First-principles data

At the SevenNet-l3i5 (machine-learned potential) level, the cobalt iridium platinum silicide CoIr3Pt4Si4 (I-42m) shows a compression modulus of 220 GPa.
According to HSE, Mg2Cd2TeSe3 (C2) has a compression modulus of 46 GPa.
According to GGA-PBEsol, NbAu4 intermetallic (I4/m) has a compression modulus of 190 GPa.
According to GGA-PBEsol, HMgOF (Pmn2_1) has a compression modulus of 98 GPa.
According to GGA-PBEsol, the barium calcium telluride Ba3CaTe4 (P2/c) has a compression modulus of 34 GPa.
According to GGA-PBEsol, the calcium vanadium chromium boride CaVCrB6 (Imm2) has a compression modulus of 215 GPa.
According to GGA-PBEsol, Ta10Nb3 intermetallic (P-1) has a compression modulus of 202 GPa.
According to MACE-MPA-0 (machine-learned potential), Ti4Ru2Fe4Ir2Zn3Ga (Fmm2) has a compression modulus of 178 GPa.
At the GGA-PBEsol level, CaYPS (R3m) shows a compression modulus of 71 GPa.
At the EAM (force field) level, MoNi5 (Cmmm) shows a compression modulus of 162 GPa.
At the EAM (force field) level, Co2Pt3Cu7 (Cmmm) shows a compression modulus of 164 GPa.
At the MACE-MPA-0 (machine-learned potential) level, TiAu9 (C2/m) shows a compression modulus of 133 GPa.